DFT results

Compound & Case & Functional & Remark & Result \\
\hline
titanium-doped P6₃mc ZnO with 2.08% substitution on the zinc sublattice (8.8×10²⁰ dopant atoms/cm³) & neutral dopants on a regular lattice, r2SCAN cell of the dopant-free crystal, SOC off & LAK on r²SCAN geometries & the same calculation in HSE06 missed its lab check & optical effective mass along c (undoped host with as many electrons in rigid bands) 0.508 m_e; optical effective mass perpendicular to c (undoped host with as many electrons in rigid bands) 0.526 m_e \\
Ta-doped 2H-WS$_{2}$ (P63/mmc) with 3.12% of W sites substituted (5.7×10²⁰ cm⁻³) & bulk layered structure, periodically repeated neutral impurities, r2SCAN+rVV10 lattice of the pure host, spin-orbit coupling not included & LAK on r²SCAN+rVV10 geometries & the same calculation in HSE06 missed its lab check & optical effective mass along c (undoped host with as many holes in rigid bands) 0.882 m_e; optical effective mass perpendicular to c (undoped host with as many holes in rigid bands) 0.690 m_e \\
P-doped 4H-SiC (P6₃mc, 1.3×10²¹ cm⁻³, 2.78% of Si sites substituted) & periodically repeated neutral dopants, k site coordinated by 4 C, r2SCAN lattice constants of the pristine host, site symmetry 3m, no SOC & LAK on r²SCAN geometries & the same calculation in HSE06 missed its lab check; another form is close in energy, and other methods may prefer it & optical effective mass along c (undoped host with as many electrons in rigid bands) 0.707 m_e; optical effective mass perpendicular to c (undoped host with as many electrons in rigid bands) 0.387 m_e \\
InGaZnO4 (R3m) with Zr on 25% of the Zn sites (3.1×10²¹ cm⁻³) & crystal with Ga and Zn in separate layers, periodic array of neutral dopants, at the undoped r2SCAN lattice, no spin-orbit coupling & HSE06 on r²SCAN geometries & this method missed its lab check & optical effective mass along c (undoped host with as many electrons in rigid bands) 1.05 m_e; optical effective mass perpendicular to c (undoped host with as many electrons in rigid bands) 0.673 m_e \\
SnO2 (P42/mnm) with Sb on 6.25% of the Sn sites (1.7×10²¹ cm⁻³) & periodic array of neutral dopants, at the undoped r2SCAN lattice, no spin-orbit coupling & HSE06 on r²SCAN geometries & this method missed its lab check & optical effective mass along c (undoped host with as many electrons in rigid bands) 0.376 m_e; optical effective mass perpendicular to c (undoped host with as many electrons in rigid bands) 0.463 m_e \\
Ta-doped 2H-MoSe$_{2}$ (P63/mmc) with 2% of Mo sites substituted (3.2×10²⁰ cm⁻³) & bulk layered structure, periodically repeated neutral impurities, r2SCAN+rVV10 lattice of the pure host, spin-orbit coupling not included & TASK on r²SCAN+rVV10 geometries & the same calculation in HSE06 missed its lab check & optical effective mass along c (undoped host with as many holes in rigid bands) 1.13 m_e; optical effective mass perpendicular to c (undoped host with as many holes in rigid bands) 0.826 m_e \\
R3m-structured InGaZnO$_{4}$ with 7.7×10²⁰ F atoms per cubic centimeter in place of 1.56% of its O atoms & crystal with Ga and Zn in separate layers, periodic array of neutral dopants, site beside 1 Ga and 3 Zn, at the undoped r2SCAN lattice, site symmetry 3m, no spin-orbit coupling & r²SCAN & the same calculation in HSE06 missed its lab check; another form is close in energy, and other methods may prefer it & optical effective mass along c (undoped host with as many electrons in rigid bands) 0.395 m_e; optical effective mass perpendicular to c (undoped host with as many electrons in rigid bands) 0.389 m_e \\
P-doped 2H-WS$_{2}$ (P63/mmc) with 1.56% of S sites substituted (5.7×10²⁰ cm⁻³) & bulk layered structure, periodically repeated neutral impurities, r2SCAN+rVV10 lattice of the pure host, spin-orbit coupling not included & LAK on r²SCAN+rVV10 geometries & the same calculation in HSE06 missed its lab check & optical effective mass along c (undoped host with as many holes in rigid bands) 0.882 m_e; optical effective mass perpendicular to c (undoped host with as many holes in rigid bands) 0.690 m_e \\
P-doped 2H-MoSe$_{2}$ (P63/mmc) with 1.56% of Se sites substituted (5.0×10²⁰ cm⁻³) & bulk layered structure, periodically repeated neutral impurities, r2SCAN+rVV10 lattice of the pure host, spin-orbit coupling not included & r²SCAN on r²SCAN+rVV10 geometries & the same calculation in HSE06 missed its lab check & optical effective mass along c (undoped host with as many holes in rigid bands) 1.41 m_e; optical effective mass perpendicular to c (undoped host with as many holes in rigid bands) 0.870 m_e \\
SnO2 (P42/mnm) with P on 6.25% of the Sn sites (1.7×10²¹ cm⁻³) & periodic array of neutral dopants, at the undoped r2SCAN lattice, no spin-orbit coupling & TASK on r²SCAN geometries & the same calculation in HSE06 missed its lab check & optical effective mass along c (undoped host with as many electrons in rigid bands) 0.406 m_e; optical effective mass perpendicular to c (undoped host with as many electrons in rigid bands) 0.490 m_e \\
GaN (P63mc) with Zn on 2.08% of the Ga sites (9.2×10²⁰ cm⁻³) & periodic array of neutral dopants, at the undoped r2SCAN lattice, no spin-orbit coupling & HSE06 on r²SCAN geometries & this method missed its lab check & optical effective mass along c (undoped host with as many holes in rigid bands) 1.37 m_e; optical effective mass perpendicular to c (undoped host with as many holes in rigid bands) 1.38 m_e \\
Nb-doped 2H-MoSe$_{2}$ (P63/mmc) with 4.17% of Mo sites substituted (6.7×10²⁰ cm⁻³) & bulk layered structure, periodically repeated neutral impurities, r2SCAN+rVV10 lattice of the pure host, spin-orbit coupling not included & LAK on r²SCAN+rVV10 geometries & the same calculation in HSE06 missed its lab check & optical effective mass along c (undoped host with as many holes in rigid bands) 1.26 m_e; optical effective mass perpendicular to c (undoped host with as many holes in rigid bands) 0.896 m_e \\